DFT results

A sheet of GeSSe (+1.6% biaxial strain in its plane) was studied in RPBE+D3, where its E_strained − E_unstrained equals 5.661 meV atom⁻¹ and its mean in-plane 2D stress (positive = tensile) equals 1.514 N/m. cubic HgSb3 (Pm-3m) was studied in PBE (remark: doubtful), where its ⟨v_F⟩ equals 6.225 10⁵ m/s. rhombohedral Ga8P3NAs4 (R3m) was studied in PBEsol, where its cell volume per atom equals 20.1 Å³ per atom. Within HSE06@PBE, trigonal PbCdSSe (P3m1) (+0.5% [11-20] uniaxial strain) is found to have a theoretical E_g^dir of 1.336 eV.